Computed values

According to r²SCAN+SOC, Ba2 Zn3 (#166) has a volume of 33.4 Å³ per atom.

At the PBEsol level, CsNa2LaI6 (R3) shows a lowest optical phonon at the zone centre (negative if imaginary) of 24.73 cm⁻¹, a mean electronic relative permittivity of 3.576, a long-wavelength refractive index (mean over directions) of 1.891 and a birefringence (extraordinary less ordinary index) of 0.004.

According to HSE06, F2 Hf1 Te1 (#160) has a formation energy of -2.51 eV per atom.

At the r2SCAN level, Au2 Te1 Y2 (#187) shows a density of states within about 0.2 eV of the Fermi level of 0.870 states/eV per atom, a shear modulus (Hill average) of 14.23 GPa, a Young's modulus (Hill average) of 40.04 GPa, an elastic constant C11 of 119.5 GPa, an elastic constant C12 of 86.95 GPa and an elastic constant C13 of 43.09 GPa.

At the r²SCAN-L level, HfRh2Pd (P4/mmm) shows a density of states within about 0.2 eV of the Fermi level of 0.969 states/eV per atom and a mean Fermi velocity of 3.587 10⁵ m/s.

According to HSE06, Ag1 Au6 Li1 (#65) (+1.5% uniaxial strain along [010]) has a theoretical band gap of 0.00 eV.

According to MS2, In2 S1 Sb1 (#123) has a theoretical band gap of 0.00 eV.

At the PBEsol level, Si1 Sn7 (#160) (+0.75% biaxial strain in the (11-20) plane) (remark: without LO-TO splitting) shows a highest zone-center phonon frequency of 307 cm⁻¹.

According to HISS, TaTiSi2As2 (P4mm) (on the lattice of TaVSi2As2) has a density of states within about 0.2 eV of the Fermi level of 0.211 states/eV per atom.

According to r²SCAN0, Al2 Ga1 N4 Sc1 (#156) has a theoretical smallest direct gap of 5.329 eV.

At the r2SCAN level, Cu3 S3 Se1 Ta1 (#160) shows a density of 5.354 g/cm³, a mean distance to the nearest neighbour of 2.333 Å, a lattice constant a of 7.896 Å, a lattice constant c of 9.421 Å and a mean distance from the Ta site to its 4 nearest neighbours of 2.339 Å.

According to PBEsol, Al1 Cd1 Ga1 S1 Se3 (#1) has a theoretical band gap of 1.92 eV.

At the BEEF-vdW level, MgLa2SiO6 (R-3) shows a volume of 11.4 Å³ per atom.

According to HSE06, Ti2MoGa2 (C2/m) (remark: doubtful: it relaxed to a cell whose proportions differ from the given one's by over 8%) has a lowest optical phonon at the zone centre (negative if imaginary) of 123.4 cm⁻¹.

According to MACE-MPA-0 (machine-learned potential), Pb5 Sr1 Te6 (#12) has a shear modulus (Hill average) of 19.84 GPa, a Young's modulus (Hill average) of 50.50 GPa, a Poisson's ratio (Hill average) of 0.273, a longitudinal speed of sound in a polycrystal of 2.955 km/s, a transverse speed of sound in a polycrystal of 1.652 km/s and an elastic Debye temperature of 165.9 K.

According to HSE06, Ir1 Pt10 Rh1 (#139) (+3% biaxial strain in the (001) plane) has a theoretical band gap of 0.00 eV.

At the PBEsol level, Cu3 Mg3 S4 Te2 (#156) shows a density of states within about 0.4 eV of the Fermi level of 0.548 states/eV per atom.

At the r2SCAN level, Nb6C3N (R3) shows a resistivity from phonons at 300 K (in the basal plane) of 103.8 μΩ cm, a resistivity from phonons at 300 K (along c) of 69.23 μΩ cm, an electron-phonon coupling constant λ of 1.004 and an electrons' mean free path at 300 K of 1.926 nm.

At the PBEsol level, Al1 La3 O1 (#221) (+1.12% shear strain between [110] and [001]) shows an electron-phonon coupling constant λ of 0.304 and an electrons' mean free path at 300 K of 8.306 nm.

According to QSGW, silicon diselenide (#72) (at 2 GPa) has a theoretical smallest direct gap of 3.742 eV.

At the PET-OMAD-S (machine-learned potential) level, B1 Ga1 N2 (#8) shows a formation energy of -0.65 eV per atom.

According to SCAN+rVV10, TiMoN (P4/mmm) has a formation energy of -1.04 eV per atom.

According to r²SCAN+D3(BJ), Al1 Ga1 Mg3 Se6 (#160) (+1.5% uniaxial strain along [1-100]) has a lattice constant a of 4.015 Å, a lattice constant c of 57.79 Å, a density of 4.016 g/cm³, a mean distance to the nearest neighbour of 2.507 Å, a shortest distance from Al to its first shell of neighbours of 2.608 Å and a longest distance from Al to its first shell of neighbours of 2.715 Å.

At the PBEsol level, Zr2TiVN4 (P3m1) shows a lowest optical phonon at the zone centre (negative if imaginary) of 122.7 cm⁻¹, a resistivity from phonons at 300 K (in the basal plane) of 108.2 μΩ cm, a resistivity from phonons at 300 K (along c) of 27.57 μΩ cm, an electron-phonon coupling constant λ of 0.623 and an electrons' mean free path at 300 K of 2.743 nm.